Computed values

Task: estimate the r2SCAN result for CaSc4Ni5 in P4/mmm.
Answer: a-axis length 3.196 Å, length of lattice vector c 16.01 Å, volumetric mass density 5.214 g cm⁻³, average nearest-neighbor distance 2.709 Å and separation of the closest pair of atoms 2.620 Å